DFT results

crystal	system	theory	remark	e31 [C m⁻²]	e32 [C m⁻²]	e15 [C m⁻²]	e24 [C m⁻²]
polar orthorhombic (Pca21) Hf0.5Zr0.5O2 with Ho on 12.5% of the cation sites and compensating vacancies on 3.12% of the O sites	stress-free, one quasi-random Hf14Zr14Ho4O62 cell, single domain, axis 1 the long one and 3 along the polarization as counted from fluorite	r2SCAN+rVV10	not checked against measurements	0.03	-1.14	0.23	0.75
polar Pca2₁ ZrO2 containing Sc on 12.5% of cation sites together with compensating O-site vacancies on 3.12% of O sites	(111) film at 0% biaxial strain, one quasi-random Zr28Sc4O62 cell, single domain, axis 1 the long one and 3 along the polarization as counted from fluorite	LDA	not checked against measurements; the polar phase is strongly distorted	3.30	-1.17	0.39	1.20
Si/Ti co-substituted Pca2₁ ZrO2 (Si on 3.12% of cation sites, Ti on 3.12% of cation sites)	stress-free, one quasi-random Zr30SiTiO64 cell, single domain, axis 1 the long one and 3 along the polarization as counted from fluorite	PBEsol	not checked against measurements; the polar phase is strongly distorted	-1.18	-2.47	-0.15	1.19